Simulation summary

compound & symmetry & functional & computed VBM–CBM gap [eV] \\
\hline
Bi3InTe4 & R-3m & r2SCAN+rVV10 & 0.00 \\